First-principles data

r2SCAN + dilute-defect thermodynamics predicts that IrSi in Pnma (0.2 at.% excess Si) (remark: this method missed its lab check on diffusion in compounds; the perfect crystal would probably distort at 0 K; a lower path may exist; the crystal distorts easily, so it may depend on the cell; may not be converged with the cell's size) has an effective diffusion activation energy along [100] at 300 °C, Ir vacancy mechanism, sum of formation and migration energies of 3.16 eV, an effective diffusion activation energy along [100] at 300 °C, Si vacancy mechanism, sum of formation and migration energies of 5.09 eV, an apparent a-axis diffusion activation energy at 300 °C, Ir antisite–vacancy complex mechanism, formation plus migration of 9.88 eV, an apparent a-axis diffusion activation energy at 300 °C, Si antisite–vacancy complex mechanism, formation plus migration of 3.49 eV, an effective activation energy for divacancy-mediated diffusion along the a axis at 300 °C (formation + migration) of 5.15 eV and an apparent activation energy of a-axis diffusion by the Ir interstitial mechanism at 300 °C, including defect formation and migration of 5.81 eV.